First-principles data

TiN (Fm-3m), A step (close-packed, with a square microfacet) on the N-ended (111) surface, unreconstructed, one layer high, from the vicinal (335) surface with terraces 9.5 Å wide, second lowest-energy edge termination in PBEsol at midway chemical potentials, whose least coordinated atom is Ti with 3 neighbours, with 1.3 fewer N atoms per period than the crystal and its terraces would have, for the N atom with 5 neighbours within 2.53 Å; DFT (PBEsol); outward displacement from the bulk position normal to the vicinal surface 0.00 angstrom; mean bond-length relaxation (d − d_bulk)/d_bulk -1.9 %
pristine Mo(110) against a methylated amorphous SiO2 model of SiOCH bearing 2.8 Si-CH3 and 1.4 OH groups per nm², initial uptake of bis(ethylcyclopentadienyl)ruthenium after the inhibitor acetylacetone (enol) (100 Pa; a layer with a one-molecule gap in each cell wherever it stays), precursor at 10 Pa; transition-state theory on rev-vdW-DF2//r2SCAN+rVV10 (no better than guessing on published processes) (remark: this method missed its lab check on sticking probabilities; first steps on ideal surfaces, not a film's selectivity; one patch of a glass that a learned potential made; the limits are for a further step that takes 1 s or no time; the slab may have a lower form; this approach missed its lab check on selectivity; uptake on Mo(110) may be too high; uptake on SiOCH may be too high); lower bound on the base-10 logarithm of the uptake rate on Mo(110) relative to SiOCH at 150 °C 4.7; upper limit of log10(R_Mo(110)/R_SiOCH) for uptake at 150 °C 7.6
Ti2AlN (#194), Mo incorporated on the Ti sublattice (Mo_Ti); r2SCAN meta-GGA (remark: not checked against measurements); solution energy of Mo relative to bulk Mo and bulk Ti 1.65 eV
gaseous LuCl2⁺, singlet, cation of: lutetium dichloride; ωB97X-D3(BJ); center-to-ligand Lu-Cl separation 2.300 angstrom; chlorine–lutetium–chlorine angle 115 deg